We ran HSE06 on r²SCAN geometries on bulk Si (Fd-3m) containing Al_Si defects at a site fraction of 1.85% (9.2×10²⁰ cm⁻³) (periodic array of neutral dopants, at the undoped r2SCAN lattice, no spin-orbit coupling) (remark: this method missed its lab check) and found that its optical m* for p-type carriers is 0.384 m_e and its unscreened plasma energy ħω_p is 1.81 eV. We ran TASK on r²SCAN geometries on 3C-SiC (space group F-43m) doped with 1.5×10²¹ cm⁻³ Ga occupying 3.12% of the Si sites (periodic array of neutral dopants, at the undoped r2SCAN lattice, no spin-orbit coupling) (remark: the same calculation in HSE06 missed its lab check) and found that its optical m* for p-type carriers is 0.705 m_e and its unscreened plasma energy ħω_p is 1.72 eV.